DFT results

RPBE//rev-vdW-DF2 predicts that N2 adsorbate on Rh(111) predosed with 1.3 hfac per square nanometre (1.57 nm² cell, hfac: hexafluoroacetylacetonate) (remark: the same calculation in rev-vdW-DF2 missed its lab check on clean surfaces; the clean surface's cell may differ in width) has a change in adsorption energy from the clean surface (positive if weaker) of 0.06 eV.

PBEsol predicts that the band of the Si-O stretch of O bonded to Hf and Si (mixed with the Hf-O stretch of O bonded to Hf and Si; one mode per cell) at the reacting site after the step O-H* + HfCl4 → O-HfCl3* + HCl on TMS-functionalized SiO2(101) (α-cristobalite, 2.4 OTMS and 2.4 OH per nm²) (cell covering 1.6 square nanometres) (remark: not checked against measurements; one of several forms of this termination; the product may have lower forms) has an infrared intensity (per cell, field normal to the surface) of 240 km/mol.

r2SCAN+rVV10 gives oxygen vacancy near the a-HfO2/a-SiO2 interface (model 2) (1.2 Å into the amorphous SiO2 from interface 1, total charge 0, reaction: Si-Si + HF → Si-F + H-Si) (remark: one path at one site in one model; an end point may not be fully relaxed; may include a change elsewhere in the stack; the products have a lower arrangement; not checked against measurements) an energy of the final state relative to the neutral site alone and HF in the gas of -0.98 eV.

RPBE ΔSCF on r2SCAN+rVV10 geometries predicts that a surface Ru atom (bonded to 9 Ru, and to Mo of the adsorbate; 0.1 Å below the adsorbate-free surface's top heavy atom) beside intact adsorbed Mo(NtBu)2(NMe2)2 on uncovered (0001) face of ruthenium (coverage = 0.63/nm2) (remark: its lab check passed, but had no case like this; partly dissociated, with a bond stretched by over 18%) has a core-level Ru 3d5/2 binding energy (from the Fermi level, calibrated to one measured line) of 279.80 eV and a core-level Ru 3d5/2 binding-energy shift (relative to the substrate's own line) of -0.19 eV.